Simulation summary

At the the study of a defect (r2SCAN+rVV10, against HSE06's band edges) level, Rb on Ba's site in BaTeS3 [Pnma] shows a defect's formation energy in mid-gap, under the growth that favours it of -0.24 eV and a defect's formation energy in mid-gap on its cheapest site, under the growth that favours it of -0.24 eV.

According to the study of a defect (r2SCAN+rVV10, against HSE06's band edges), an interstitial Cu atom in MgCdGe2As4 [I-4, No. 82] has a defect's formation energy in mid-gap, under the growth that favours it of 1.10 eV and an interstitial's formation energy in mid-gap, from its element of 1.05 eV.

According to the study of a defect (r2SCAN+rVV10, against HSE06's band edges), an interstitial Zn atom in Ag2CdSiSe3S [Cm, No. 8] has a defect's formation energy in mid-gap, under the growth that favours it of 2.00 eV and an interstitial's formation energy in mid-gap, from its element of 0.83 eV.

According to the study of a defect (r2SCAN, against HSE06's band edges, with one trapped carrier's self-interaction removed), K substituting for La in LaMo2SbO9 [C2/c, No. 15] has a defect's formation energy in mid-gap, under the growth that favours it of 2.10 eV.

At the the study of a defect (r2SCAN, against HSE06's band edges) level, W substituting for Ta in ZrTaN3 [Pnma, No. 62] shows a defect's formation energy in mid-gap, under the growth that favours it of -0.11 eV and a defect's formation energy in mid-gap on its cheapest site, under the growth that favours it of -0.11 eV.

According to the study of a defect (r2SCAN, against HSE06's band edges, with one trapped carrier's self-interaction removed), Ca substituting for Y in orthorhombic Y2Mo3O12 [Pbcn, No. 60] has a defect's formation energy in mid-gap, under the growth that favours it of 1.35 eV.

According to the study of a defect (r2SCAN+rVV10, against HSE06's band edges), an interstitial H atom in Nd3S2I5 [Pnma, No. 62] has a defect's formation energy in mid-gap, under the growth that favours it of 1.60 eV.

At the the study of a defect (r2SCAN+rVV10, against HSE06's band edges) level, Ge substituting for As in In3AlAs4 [P-43m, No. 215] shows a defect's formation energy in mid-gap, under the growth that favours it of 0.76 eV.

At the the study of a defect (r2SCAN, against HSE06's band edges) level, an interstitial Li atom in BaSn3O4 [P-62c, No. 190] shows a defect's formation energy in mid-gap, under the growth that favours it of 1.85 eV and an interstitial's formation energy in mid-gap, from its element of -0.13 eV.

According to the study of a defect (r2SCAN, against HSE06's band edges, with one trapped carrier's self-interaction removed), an interstitial F atom in moganite (SiO2) has a defect's formation energy in mid-gap, under the growth that favours it of 1.43 eV and a mid-gap cost of interstitial F from its element of -1.12 eV.

According to the study of a defect (r2SCAN, against HSE06's band edges), Al substituting for Pd in tetragonal PdS has a defect's formation energy in mid-gap, under the growth that favours it of 0.10 eV.

According to the study of a defect (r2SCAN, against HSE06's band edges), an interstitial Co atom in CdZnSi2P4 [I-4, No. 82] has a defect's formation energy in mid-gap, under the growth that favours it of 2.42 eV and an interstitial's formation energy in mid-gap, from its element of 1.72 eV.

According to the study of a defect (r2SCAN, against HSE06's band edges), an interstitial C atom in DyNbO4 [I4_1/a, No. 88] has a defect's formation energy in mid-gap, under the growth that favours it of 4.05 eV and an interstitial's formation energy in mid-gap, from its element of 4.05 eV.

At the the study of a defect (r2SCAN, against HSE06's band edges) level, interstitial As in Al4SiC4 [P63mc] shows a defect's formation energy in mid-gap, under the growth that favours it of 6.81 eV and an interstitial's formation energy in mid-gap, from its element of 5.94 eV.

At the the study of a defect (r2SCAN+rVV10, against HSE06's band edges) level, an interstitial Fe atom in stannite-type Cu2ZnSiTe4 shows a defect's formation energy in mid-gap, under the growth that favours it of 2.50 eV and an interstitial's formation energy in mid-gap, from its element of 1.62 eV.

At the the study of a defect (r2SCAN+rVV10, against HSE06's band edges) level, an interstitial Co atom in HgIn4As4Se [R3m, No. 160] shows a defect's formation energy in mid-gap, under the growth that favours it of 2.32 eV and an interstitial's formation energy in mid-gap, from its element of 1.10 eV.

At the the study of a defect (r2SCAN+rVV10, against HSE06's band edges) level, interstitial Na in Bi4SiSe7 [P-3m1] shows a defect's formation energy in mid-gap, under the growth that favours it of 0.13 eV and an interstitial's formation energy in mid-gap, from its element of -1.85 eV.

According to the study of a defect (r2SCAN, against HSE06's band edges), an interstitial Fe atom in Al2AsP [P-4m2, No. 115] has a defect's formation energy in mid-gap, under the growth that favours it of 1.87 eV and an interstitial's formation energy in mid-gap, from its element of 1.81 eV.

At the the study of a defect (r2SCAN, against HSE06's band edges) level, Tl on Zn's site in Mg8ZnN6 [P63/mcm] shows a defect's formation energy in mid-gap, under the growth that favours it of 2.32 eV.

According to the study of a defect (r2SCAN, against HSE06's band edges, with one trapped carrier's self-interaction removed), Cd substituting for Y in CaFe2O4-type SrY2O4 has a defect's formation energy in mid-gap, under the growth that favours it of -0.23 eV.

According to the study of a defect (r2SCAN, against HSE06's band edges), an interstitial N atom in AgAsS [Pnma, No. 62] has a defect's formation energy in mid-gap, under the growth that favours it of 3.15 eV and an interstitial's formation energy in mid-gap, from its element of 2.12 eV.

According to the study of a defect (r2SCAN+rVV10, against HSE06's band edges), Na on Ca's site in SrCaMgP2 [Cmc21] has a defect's formation energy in mid-gap, under the growth that favours it of 0.26 eV.

At the the study of a defect (r2SCAN, against HSE06's band edges) level, Na substituting for Ca in CaFe2O4-type CaGa2O4 shows a defect's formation energy in mid-gap, under the growth that favours it of -0.13 eV.

According to the study of a defect (r2SCAN, against HSE06's band edges), Mo substituting for Ge in alpha-Ga4GeO8 [C2/m, No. 12] has a defect's formation energy in mid-gap, under the growth that favours it of -0.35 eV.

At the the study of a defect (r2SCAN+rVV10, against HSE06's band edges) level, an interstitial Ga atom in Mg3Te2Se [Cc, No. 9] shows a defect's formation energy in mid-gap, under the growth that favours it of 1.53 eV and an interstitial's formation energy in mid-gap, from its element of 1.53 eV.

According to the study of a defect (r2SCAN+rVV10, against HSE06's band edges), an interstitial Li atom in BeGeSb2 [I-42d, No. 122] has a defect's formation energy in mid-gap, under the growth that favours it of 0.64 eV and an interstitial's formation energy in mid-gap, from its element of -0.38 eV.

At the the study of a defect (r2SCAN, against HSE06's band edges) level, Co substituting for Sn in alpha-PbO2-type SnO2 shows a defect's formation energy in mid-gap, under the growth that favours it of 1.98 eV.

According to the study of a defect (r2SCAN, against HSE06's band edges, with one trapped carrier's self-interaction removed), Mg substituting for Zr in Zr3TiO8 [I-42m, No. 121] has a defect's formation energy in mid-gap, under the growth that favours it of 0.46 eV.

According to the study of a defect (r2SCAN, against HSE06's band edges), P substituting for O in cuprite Cu2O has a defect's formation energy in mid-gap, under the growth that favours it of 5.56 eV.

According to the study of a defect (r2SCAN+rVV10, against HSE06's band edges), V on W's site in WMo3Se8 [P-6m2] has a defect's formation energy in mid-gap, under the growth that favours it of -0.06 eV.

According to the study of a defect (r2SCAN, against HSE06's band edges), an interstitial Au atom in Lu2Mo4O15 [P2_1/c, No. 14] has a defect's formation energy in mid-gap, under the growth that favours it of 1.21 eV and a mid-gap cost of interstitial Au from its element of 1.21 eV.

According to the study of a defect (r2SCAN, against HSE06's band edges), Si substituting for P in chalcopyrite ZnGeP2 [I-42d, No. 122] has a defect's formation energy in mid-gap, under the growth that favours it of 1.25 eV.